| Crystal | Space group | Case | Functional | Remark | Result |
|---|---|---|---|---|---|
| MoC | P-6m2 | vacancy-mediated migration of Be, substitutional on the C site, paired with V_C | PBEsol on r2SCAN geometries | not checked against measurements; activation energies built on it missed their lab check | migration barrier within the (001) plane 2.29 eV; upper bound on the migration barrier for three-dimensional diffusion 4.42 eV; highest transition-state energy among the impurity hops, referenced to the ground-state impurity–vacancy complex 0.81 eV |
| IrO2 | P42/mnm | vacancy-mediated migration of Rh, substitutional on the Ir site, paired with V_Ir | DFT (r2SCAN) | not checked against measurements; activation energies built on it missed their lab check | energy barrier for migration parallel to [1-10] 4.59 eV; upper bound on the migration barrier within the (001) plane 4.87 eV; upper bound on the migration barrier for three-dimensional diffusion 5.00 eV; highest transition-state energy among the impurity hops, referenced to the ground-state impurity–vacancy complex 4.31 eV |
| Zr | P63/mmc | Os migration by the vacancy mechanism, on Zr's site, paired with a vacancy of Zr | optB86b-vdW on r2SCAN geometries | not checked against measurements | migration barrier within the (001) plane 1.16 eV; upper bound on the migration barrier for three-dimensional diffusion 1.30 eV; highest transition-state energy among the impurity hops, referenced to the ground-state impurity–vacancy complex 1.16 eV; solute–vacancy binding energy (positive = attractive) 0.39 eV |
| HfB2 | P6/mmm | Os migration by the vacancy mechanism, on Hf's site, paired with a vacancy of Hf | DFT (r2SCAN) | not checked against measurements; an upper bound; activation energies built on it missed their lab check | migration barrier within the (001) plane 5.59 eV; upper bound on the migration barrier for three-dimensional diffusion 8.88 eV; highest transition-state energy among the impurity hops, referenced to the ground-state impurity–vacancy complex 4.31 eV |
| RuSi | Pm-3m | vacancy-mediated migration of Ca, substitutional on the Ru site, paired with V_Ru | PBEsol on r2SCAN geometries | not checked against measurements; an upper bound; activation energies built on it missed their lab check | migration barrier in all three dimensions 3.58 eV; highest transition-state energy among the impurity hops, referenced to the ground-state impurity–vacancy complex 1.75 eV |
| diffusion of the pair of substitutional Cu and a vacancy on Al sites along the coincidence interface of Al3Sc(111) with Ta-terminated WC-type TaN(0001) | - | matched at 1:4 surface cells, rotated by 0°, TaN strained by -1.6% and -1.6% | DFT-PBEsol | the same calculation in r2SCAN missed its lab check; an idealized interface | barrier height for diffusive migration along [10-1] 1.19 eV; barrier height for diffusive migration along [-12-1] 1.19 eV; lowest-direction migration energy relative to bulk 0.03 eV; migration barrier in the easiest direction minus the bulk's, plus the segregation energy 0.65 eV |
| ZrSi2 | Cmcm | Sn interstitial migration, with b the longest axis and c the shortest | RPBE on r2SCAN geometries | not checked against measurements | migration barrier within the (010) plane 1.83 eV; migration barrier in all three dimensions 2.70 eV; solution energy at the highest saddle point, relative to bulk Sn 5.66 eV |
| diffusion of the pair of substitutional S and a vacancy on Si sites along the Σ5 (310)[001] symmetric tilt grain boundary in fluorite NiSi2 | - | - | DFT (r2SCAN) | not checked against measurements; a lower path may exist | barrier height for diffusive migration along [001] 1.71 eV; barrier height for diffusive migration along [1-30] 2.25 eV; lowest-direction migration energy relative to bulk 0.15 eV; migration barrier in the easiest direction minus the bulk's, plus the segregation energy -0.88 eV |
| GaAs | - | v_Ga-mediated Sc_Ga diffusion, path: the lowest for long-range travel, charge -3 | DFT-PBEsol | - | E_m 1.74 eV |
| diffusion of the interstitial C along the Σ9 (221)[1-10] symmetric tilt grain boundary in CsCl-type RuAl | - | - | DFT-PBEsol | not checked against measurements | barrier height for diffusive migration along [1-10] 1.42 eV; barrier height for diffusive migration along [11-4] 2.15 eV; lowest-direction migration energy relative to bulk -0.30 eV; migration barrier in the easiest direction minus the bulk's, plus the segregation energy -1.27 eV |
| HfN | Fm-3m | Ge migration by the vacancy mechanism, on N's site, paired with a vacancy of N | RPBE on r2SCAN geometries | not checked against measurements; activation energies built on it missed their lab check | migration barrier in all three dimensions 3.41 eV; highest transition-state energy among the impurity hops, referenced to the ground-state impurity–vacancy complex 3.41 eV |
| RhAl | Pm-3m | Mo migration by the vacancy mechanism, on Al's site, paired with a vacancy of Al | PBEsol on r2SCAN geometries | not checked against measurements; activation energies built on it missed their lab check | migration barrier in all three dimensions 3.08 eV; highest transition-state energy among the impurity hops, referenced to the ground-state impurity–vacancy complex 3.08 eV |
| NbC | Fm-3m | Cd interstitial migration | RPBE on r2SCAN geometries | not checked against measurements; the ideal crystal is unstable in this method | migration barrier in all three dimensions 3.49 eV; solution energy at the highest saddle point, relative to bulk Cd 13.42 eV; E_int − E_min, with E_int for the true interstitial and E_min for the lowest-energy form, on a host site 1.87 eV; diffusion barrier between interstitial sites, excluding paths that rest on a host atom's site 1.62 eV |
| TiN | Fm-3m | vanadium interstitial migration | PBEsol on r2SCAN geometries | not checked against measurements | migration barrier in all three dimensions 0.32 eV; solution energy at the highest saddle point, relative to bulk V 8.26 eV |
| cubic BAs | F-43m | Sb migration by the interstitial mechanism, path: the lowest for long-range travel, charge +1 | DFT-PBEsol | not checked against measurements | E_m 2.75 eV; pressure derivative of the migration barrier, dE_m/dP -2.9 Å3; rate of change of the diffusion barrier with equibiaxial tensile strain in the (001) plane, lowest value over orientations -34 meV/%; strain derivative of the migration barrier for biaxial strain in the (001) plane (tensile positive), maximum over orientations 139 meV/%; (∂E_m/∂ε)_min over orientations, uniaxial stress along [110], tension positive -96 meV/%; largest (most positive) strain coefficient of the migration energy among orientations, under uniaxial tension along [110] 129 meV/% |
| WC | P-6m2 | vanadium interstitial migration | PBEsol on r2SCAN geometries | not checked against measurements | migration barrier within the (001) plane 2.20 eV; migration barrier in all three dimensions 3.44 eV; solution energy at the highest saddle point, relative to bulk V 10.39 eV |